DFT results

When a single arsenic vacancy near the interface of fully strained Al$_{0.25}$Ga$_{0.75}$As on (001)-oriented GaAs (in GaAs, 9.2 Å from interface 1, bonded to 4 Ga atoms) is calculated with HSE06 hybrid DFT (remark: one site in one model; this method missed its lab check), the +1/-1 trap level above the GaAs valence band edge is 0.67 eV, the E$_{C}$ − E$_{t}$ (+1/-1, GaAs) is 0.57 eV, the +1/-1 trap level above the Al$_{0.25}$Ga$_{0.75}$As valence band edge is 0.81 eV and the E$_{C}$ − E$_{t}$ (+1/-1, Al$_{0.25}$Ga$_{0.75}$As) is 0.76 eV.

We ran HISS on V_O near the Al$_{2}$O$_{3}$/GaAs(001) interface (As-terminated GaAs) (a-Al$_{2}$O$_{3}$ region, 2.2 Å from interface 1 (top face of As-terminated GaAs(001) facing Al$_{2}$O$_{3}$), 4-fold coordinated to Al) (remark: one site in one model; a metastable level in HSE06; includes a wider rearrangement of the stack; not converged with the cell's size; the same calculation in HSE06 missed its lab check) and found that its +1/0 trap level above the GaAs valence band edge is 0.44 eV.

We ran HSE06 hybrid DFT on V_Ga near the interface of HfO$_{2}$ with the (110) face of GaAs (7.1 Å into the GaAs from interface 2, lower (110) GaAs surface against HfO$_{2}$, 4 As nearest neighbours) (remark: one site in one model; one charge is only metastable; the defect moves or rebonds away from this site; this method missed its lab check) and found that its +2/+1 trap level above the GaAs valence band edge is -0.26 eV, its E$_{C}$ − E$_{t}$ (+2/+1, GaAs) is 1.50 eV, its +2/+1 CTL referenced to the VBM of amorphous HfO$_{2}$ is 2.94 eV and its E$_{c}$ − E(+2/+1), amorphous HfO$_{2}$ is 2.62 eV.